First-principles data

[hybrid DFT (HSE06)] near-interface V_O(F)_2 defect in the Al2O3/4H-SiC(0001) stack, 0.8 Å deep in amorphous Al2O3 measured from interface 1, Al2O3 on the (0001) Si face of 4H-SiC (remark: one site in one model; includes a wider rearrangement of the stack; not checked against measurements): binding energy (positive if bound) relative to 2 separate atoms of interstitial F 2.8 Å into the amorphous Al2O3 (Fermi level at mid-gap of 4H-SiC) = 1.89 eV, binding energy (positive if bound) relative to 2 separate atoms of interstitial F 2.8 Å into the amorphous Al2O3 (Fermi level at the CBM of 4H-SiC) = -1.24 eV